Formula, Symmetry, Method, Result
Ge2S3SeSn2, "R-3m, no. 166", PET-OMAD-S (machine-learned potential), elastic constant C44 52.11 GPa; Poisson's ratio (Hill average) 0.289; longitudinal speed of sound in a polycrystal 4.389 km/s; transverse speed of sound in a polycrystal 2.390 km/s; elastic Debye temperature 284.1 K
Mg3Se4Te2Zn3, "P3m1, no. 156", EV93, mean electron mass 0.19 electron masses